When Ac2Cs5F12 (C2/m) is calculated with r²SCAN, the Bader volume averaged over Cs sites is 36.6 Å³, the Bader volume averaged over Ac sites is 20.6 Å³ and the Bader volume averaged over F sites is 17.4 Å³. When UGdBa2O6 (Fm-3m) is calculated with r2SCAN+U, the Gd spin moment magnitude (with SOC) is 6.79 μB, the U spin moment magnitude (with SOC) is 0.83 μB and the net spin magnetisation including spin-orbit coupling is 7.92 μB per formula unit. When Sn2Ge2O7 (P-1) is calculated with r²SCAN, the elastic constant C11 is 187 GPa, the elastic constant C12 is 38.2 GPa, the elastic constant C13 is 47.8 GPa, the elastic constant C22 is 166 GPa, the elastic constant C23 is 46.1 GPa and the elastic constant C33 is 146 GPa. When Mo8V (I4/mmm) is calculated with r²SCAN, the V 3d projected DOS at the Fermi level (states/eV per V atom) is 0.52 and the Mo 4d projected DOS at the Fermi level (states/eV per Mo atom) is 0.37.